Computed values

| formula | space group | case | theory | C-W bond distance at the defect site [Å] |
|---|---|---|---|---|
| ordered Hf0.5Zr0.5O2 | Pc, monoclinic | W–C defect pair (W_Hf–C_O), orthorhombic (polar), (001) planes occupied alternately by Hf and Zr, defect charge 0, O site with CN = 3, C1 local symmetry | HSE06 at r²SCAN's lattice | 1.768 |